At the DFT-r2SCAN level, the Ti-Ni-Cu compound Ti2Ni4Cu3 [P-3m1] shows an interband imaginary permittivity ε″ at 3 eV of 21 and an interband imaginary permittivity ε″ at 5 eV of 7.6.
At the DFT-r2SCAN level, the Ca-La-Al compound CaLaAl [P63/mmc] shows an interband imaginary permittivity ε″ at 3 eV of 8.2 and an interband imaginary permittivity ε″ at 5 eV of 6.0.
According to DFT-r2SCAN, the Zn-Al compound Zn3Al [C2/m] has an interband imaginary permittivity ε″ at 3 eV of 14 and an interband imaginary permittivity ε″ at 5 eV of 1.6.
According to DFT-r2SCAN, LaCu3 [Pnma] has an interband imaginary permittivity ε″ at 3 eV of 12 and an interband imaginary permittivity ε″ at 5 eV of 6.5.
At the DFT-r2SCAN level, La2C2Cl [C2/c] shows an interband imaginary permittivity ε″ at 0.5 eV of 7.0, an interband imaginary permittivity ε″ at 0.75 eV of 2.5, an interband imaginary permittivity ε″ at 1 eV of 3.6, an interband imaginary permittivity ε″ at 1.25 eV of 14, an interband imaginary permittivity ε″ at 1.5 eV of 18 and an interband imaginary permittivity ε″ at 2 eV of 9.1.
According to DFT-r2SCAN, the Y-Mg-Ag compound YMg3Ag4 [P4/mmm] has an interband imaginary permittivity ε″ at 0.5 eV of 93, an interband imaginary permittivity ε″ at 0.75 eV of 48, an interband imaginary permittivity ε″ at 1 eV of 24, an interband imaginary permittivity ε″ at 1.25 eV of 17, an interband imaginary permittivity ε″ at 1.5 eV of 13 and an interband imaginary permittivity ε″ at 2 eV of 14.
According to DFT-r2SCAN, SrPdGeSi2 [I4mm] has an interband imaginary permittivity ε″ at 0.5 eV of 69, an interband imaginary permittivity ε″ at 0.75 eV of 49, an interband imaginary permittivity ε″ at 1 eV of 40, an interband imaginary permittivity ε″ at 1.25 eV of 20, an interband imaginary permittivity ε″ at 1.5 eV of 12 and an interband imaginary permittivity ε″ at 2 eV of 12.
According to DFT-r2SCAN, the Y-Au-Sn compound Y2Au2Sn3 [Cmcm] has an interband imaginary permittivity ε″ at 3 eV of 13 and an interband imaginary permittivity ε″ at 5 eV of 7.6.